r2SCAN meta-GGA run on CaMnRuAs2 in I-4m2 finished: largest spin moment within a sphere = 3.43 μB
r2SCAN+U run on CuCm2O4 in #139 finished: largest spin moment within a sphere = 6.33 μB
r2SCAN meta-GGA run on Ce2InS5 in #55 finished: largest spin moment within a sphere = 0.57 μB, mean spin splitting in the top 1 eV of filled states = 0.007 eV, mean spin splitting in the bottom 1 eV of empty states = 0.004 eV, largest spin polarisation of a current = 8 %, best other order less best altermagnet = 0.1 meV per magnetic atom
r2SCAN meta-GGA run on IrPt4V5 in #123 finished: largest spin moment within a sphere = 1.12 μB